Simulation summary

Task: estimate the ωB97M-V//ωB97X-D3(BJ) result for dissociative ionization of gaseous Hf(NH₂) by electron impact yielding Hf⁺ + NH₂ + 2 e⁻ (remark: not checked against measurements; spin-contaminated; an atom's spin-orbit lowering may be too small).
Answer: thermochemical threshold energy at 0 K 10.86 eV

Q: What does B2GP-PLYP-D3(BJ)//ωB97X-D3(BJ) give for the I⁻ + SiFBrI⁺ ion-pair channel of gas-phase SiFBrI₂ under electron impact (remark: not checked against measurements)?
A: The thermochemical threshold energy at 0 K is 7.80 eV.